the reaction Ir(EtCp)(cod)* → Ir(cyclo[C(CHCH3)CHCHCHCH])(cod)* + H* on Ir(111) precovered with 7.4 O per nm² (1.61 nm² cell, cod: 1,5-cyclooctadiene) was studied in rev-vdW-DF2 (remark: this method missed its lab check on clean surfaces' barriers; it binds differently on the clean surface), where its E<sub>TS</sub>(covered) − E<sub>TS</sub>(clean), both relative to the gas phase equals 0.74 eV.

Within LDA, rutile TiO2 with 2 Lu for Ti and 1 O vacancy in 16 formula units (lowest arrangement found, stress-free, space group P1, the ideal rutile cell's axes a ≤ b, single domain at 0 K and fixed strain) (remark: the same calculation in r2SCAN+rVV10 missed its lab check; the rutile cell can't hold a distortion that may lower it; a very soft mode makes the permittivity uncertain along one axis; the cell is polar, so this may be a frozen ferroelectric's response; undoped rutile TiO2 comes out much too soft) is found to have a directionally averaged static relative permittivity ε<sub>r</sub> of 122, a static dielectric constant ε<sub>0</sub> in the a direction of 65.0, a static permittivity ε<sub>b</sub> of 68.7 and a total (ionic + electronic) dielectric constant in the c direction of 232.

MoF6 adsorbed on bare TiN(100) (1.16 nm² cell) was studied in r2SCAN+rVV10 (remark: a structure isn't fully relaxed), where its change in the cell's dipole moment on adsorption (positive if its positive end points outward) equals -1.52 e Å, its adsorbate-induced work function shift equals 2.33 eV, its ZPVE contribution to the adsorption energy equals 0.03 eV and its harmonic adsorption entropy at 250 °C and 1 bar equals -194 J/(mol K).

the reaction Ti(N(CH3)2)3Cp(g) + 3 Al(CH3)3(g) → Al3Ti(s) + 3 CH3NCH2(g) + 7 C2H4(g) + 7/2 H2(g) was studied in optB88-vdW//rev-vdW-DF2 (remark: this method missed its lab check, putting depositions too far uphill), where its ZPE-uncorrected reaction energy (electronic energies only) equals 9.23 eV, its ΔG at 200 °C with each gas at 1 bar equals 2.69 eV, its ΔG at 300 °C with each gas at 1 bar equals 1.51 eV and its ΔG at 400 °C with each gas at 1 bar equals 0.34 eV.

the gas-phase reaction Hf(CH3)2Cp2 + cyclo[NHSiH2NHSiH2] → Hf(cyclo[NSiH2NHSiH2])(CH3)2Cp + CpH (second reactant: a molecular model of a silazane ring of two Si; surface modeled: silicon nitride) was studied in transition-state theory with Eckart tunneling on ωB97M-V//ωB97X-D3(BJ) (remark: not checked against measurements; a structure keeps a stray imaginary mode), where its decadic logarithm of the reaction rate constant in cm³ per molecule per second at 100 °C in the high-pressure limit equals -32.7, its decadic logarithm of the reaction rate constant in cm³ per molecule per second at 200 °C in the high-pressure limit equals -29.1, its decadic logarithm of the reaction rate constant in cm³ per molecule per second at 300 °C in the high-pressure limit equals -26.7 and its decadic logarithm of the reaction rate constant in cm³ per molecule per second at 400 °C in the high-pressure limit equals -25.0.

the gas-phase dissociative ionization e⁻ + TaF4(NCO) → TaF4 + NCO⁺ + 2 e⁻ was studied in PBE0-D3(BJ)//ωB97X-D3(BJ) (remark: not checked against measurements), where its thermochemical onset at 0 K equals 16.32 eV.

Within r2SCAN+rVV10, free-standing pristine monolayer InSe (in a periodic sheet of 64 atoms) is found to have a total spin magnetic moment of 0.00 μB and a radius of the widest straight channel through the sheet (to the nuclei) of 2.31 Å.

The band of the scissor of AsH2 bonded to Ge (one mode per cell) at the reacting site after the step AsH3(g) + H* → AsH2* + H2(g) (at a surface Ge atom) on (111) surface of germanium covered by hydrogen atoms (1.2 nm² cell) was studied in PBEsol (remark: not checked against measurements; the product may have lower forms), where its IR intensity per cell with the field normal to the surface equals 0.7 km/mol.

Within r2SCAN+rVV10, wurtzite AlN with Mg on 33.3% of the cation sites and V on 16.7% of the cation sites (stress-free, one quasi-random Al24Mg16V8N48 cell) (remark: this method missed its lab check; functionals disagree widely) is found to have an electromechanical coupling coefficient k_t² of 16.0 %.

A free-standing 0.79 nm diameter [110] nanowire of Mo (Im-3m) (14 atoms per repeat) was studied in RPBE on rescaled r2SCAN geometries (remark: this method missed its lab check on elements' work functions), where its work function Φ equals 3.61 eV.

the reaction Ti(C6H6)* → Ti(cyclo[CCHCHCHCHCH])* + H* on Si-terminated C49-TiSi2(021) (axes a < c < b) was studied in optB88-vdW//rev-vdW-DF2 (remark: the same calculation in rev-vdW-DF2 missed its lab check), where its activation energy from the adsorbed reactant equals 2.09 eV.

Within HSE06 (relaxed in HSE06), interstitial H in amorphous In-Ga-Zn oxide (In:Ga:Zn = 5:1:3) (remark: a learned potential made the glass; not checked against measurements; in r2SCAN it would probably ionise first at some sites; a larger cell would probably lower r2SCAN's barrier at some sites) is found to have a spread (1σ) over sites in the smallest single-hop diffusion barrier of H among the cations, charge state -1 of 0.34 eV.

gaseous SnMe3(OAc) (name: (acetato)trimethyltin) was studied in B2GP-PLYP-D3(BJ)//ωB97X-D3(BJ) (remark: not checked against measurements; the ion is at best metastable), where its electron affinity (adiabatic, anion rearranged) equals -0.09 eV and its vertical detachment energy of the isomerized anion equals 1.83 eV.

Within ωB97M-V/SMD//B3LYP-D4, the intermediate in the aqueous cleavage of the Si-Si bond of Si(OH)3-SiH2BH3⁻ (a cluster model of boron-doped silicon) by F⁻ (3 further explicit waters, etchant at 1 mol/L, associative path; at this point: adduct) (remark: continuum solvation is poor at so high a charge) is found to have a Si-Si WBO (bond to leaving group) of 0.88, an intrinsic atomic orbital (IAO) charge on the Si center of 1.52 e, a leaving-silicon IAO charge of 0.21 e and a Si-F Wiberg bond order (new bond) of 0.42.

Within ωB97M-V//ωB97X-D3(BJ), the gas-phase dissociation SeOBr2⁻ → SeBr2 + O⁻ (remark: not checked against measurements) is found to have a fragmentation energy at 0 K of 4.89 eV.

Pt<sub>2</sub>In<sub>3</sub> (P-3m1) (r2SCAN structure) was studied in r2SCAN + Boltzmann transport with a constant mean free path (remark: this method missed its lab check), where its apparent carrier conc. n<sub>Hall</sub> at 295 K (from magnitude of avg. R<sub>H</sub>) equals 1.33 ×10²² cm⁻³ and its Hall mobility μ<sub>H</sub> at 295 K per nanometer of mean free path equals 2.54 cm²/(V s).